compound  system  method  result
transition state in the aqueous cleavage of the Mo-O bond of MoO2(OH)-OMoO2OH (a cluster model of MoO3) by OH⁻  3 further explicit waters, etchant at 1 mol/L, hydrolysis; at this point: Mo-O breaks  ωB97M-V/SMD//B3LYP-D4  WBI(Mo–O_leaving) 0.06; IAO charge on the central Mo atom 1.93 e; intrinsic atomic orbital (IAO) charge of the departing oxygen -0.81 e
the intermediate in the aqueous cleavage of the Mo-O bond of MoO2(OH)-OMoO2OH (a cluster model of MoO3) by H3PO4  3 further explicit waters, etchant at 1 mol/L, a path on which the metal first binds the new group; at this point: with the bond whole and a new group other than water on the metal  ωB97M-V/SMD//B3LYP-D4  WBI(Mo–O_leaving) 0.91; IAO charge on the central Mo atom 1.97 e; intrinsic atomic orbital (IAO) charge of the departing oxygen -0.80 e
intermediate for Mo-O bond breaking in aqueous H2SO4 etching of MoO3 (cluster model MoO2(OH)-OMoO2OH)  3 further explicit waters, etchant at 1 mol/L, its parts already together, a path on which the metal first binds the new group; at this point: with the bond whole and a new group other than water on the metal  ωB97M-V/SMD//B3LYP-D4  WBI(Mo–O_leaving) 0.71; IAO charge on the central Mo atom 1.87 e; intrinsic atomic orbital (IAO) charge of the departing oxygen -0.77 e
first transition state of Mo-O bond breaking in the aqueous etching of MoO3 by H2SO4 (modeled with the MoO2(OH)-OMoO2OH cluster)  3 further explicit waters, etchant at 1 mol/L, its parts already together, a path on which the metal first binds the new group; at this point: Mo-O forms  ωB97M-V/SMD//B3LYP-D4  WBI(Mo–O_leaving) 0.81; IAO charge on the central Mo atom 1.94 e; intrinsic atomic orbital (IAO) charge of the departing oxygen -0.82 e; WBI(Mo–O, forming) 0.04